Simulation summary

[SevenNet-l3i5 (machine-learned potential)] Al2NP (space group P3m1), -0.5% biaxial strain in the (0001) plane: average volume per atom = 14.6 A^3/atom
[PW91] FeMnTe2, free-standing 2D crystal, -2% uniaxial strain in its plane, at right angles to a shortest lattice vector: electronic density of states near the Fermi level (within about 0.2 eV) = 0.599 states/eV per atom, near-EF spin polarization = 52.67 %, largest local magnetic moment (spin contribution) = 2.079 μB